First-principles data

According to r2SCAN, a neutral Te interstitial in GeBiSbTe4 (P2) (28-atom cell) has a largest shift of a host atom of 0.371 Å.
At the r2SCAN level, a neutral B interstitial in BaRu2BP (I4mm) (25-atom cell) shows a largest shift of a host atom of 0.444 Å.
According to HSE06, a neutral F interstitial in AcGaF6 (R-3m) (24-atom cell) has a largest shift of a host atom of 0.583 Å.
At the r2SCAN level, the neutral Cu_{i} defect in Cs2TaOCl5 (No. 107) (simulation box of 36 atoms) shows a largest shift of a host atom of 0.384 Å.